First-principles data

In the lab, Al4C3 (R-3m) shows a formation enthalpy of -215.8 kJ/mol (298 K). DFT-HSE06 gives Al₄C₃ (space group P6₃mc) an enthalpy of formation of -0.17 eV atom⁻¹.

DFT-r2SCAN gives Al₄C₂SSe (space group I4̄) a total magnetic moment per atom of 0.00 Bohr magnetons per atom.